At the HSE06 with spin-orbit coupling level, the thallium tantalum selenide Tl3TaSe4 (space group I-43m, No. 217) shows an α_R (CBM, HSE06) of 0.00 eV Å, a valley splitting Δ_v of the valence band edge at the HSE06 level of 0.000 meV and an offset of the smallest direct gap above the band gap from the HSE06 hybrid functional with spin-orbit interaction of 0.12 eV.
At the r²SCAN level, Nb3CN2 (space group P63/mcm) shows a V/N of 10.8 Å3/atom.
At the r²SCAN level, intermetallic Ta2MoRe (space group Fm-3m, No. 225) shows a volumetric mass density of 16.31 g/cm3, a cohesive energy per atom of 7.66 eV atom⁻¹ and a density of states at the Fermi energy of 0.46 per eV per atom.
At the PBE level, intermetallic MgAg4Ga4 (space group R3c, No. 161) shows a V/N of 18.4 Å3/atom.
According to r2SCAN+U, the barium iron oxide BaFe4O7 (space group P312, No. 149) has a volumetric mass density of 4.91 g/cm3.
At the HSE06 level, Sb1 Se6 Y3 (space group P2_1/m, No. 11) shows a calculated minimum direct energy gap of 2.11 eV.
At the r2SCAN+rVV10 level, intermetallic MgTlBi (space group Cmcm, No. 63) shows a volumetric mass density of 8.36 g/cm3, an energy relative to the most stable decomposition products of 8 meV atom⁻¹, a cohesive energy per atom of 2.43 eV atom⁻¹ and a density of states at the Fermi energy of 0.05 per eV per atom.
According to r2SCAN+U, Cs2 Fe1 O5 P1 (space group Ama2, No. 40) has a maximum on-site magnetic moment of 3.68 μB, a J_s of 0.00 T and an energy change from FM to the most stable non-FM ordering of -219 meV per magnetic atom.
At the r²SCAN level, PbPd2O2 (space group C2/c) (no spin) shows a ΔH_f of -0.65 eV atom⁻¹.
According to r2SCAN+U, the cesium copper nickel oxide Cs2CuNiO4 (space group P4_2/m, No. 84) has a V/N of 17.5 Å3/atom.
According to DFT (HSE06), Co1 Li4 O6 Te1 (space group C2, No. 5) has a HSE06 generalized Kohn–Sham gap underlying the G₀W₀ calculation of 3.91 eV.
According to r²SCAN, the lithium chromium manganese phosphide Li4CrMn2P3 (space group Cmme, No. 67) has a ΔH_f of -0.69 eV atom⁻¹.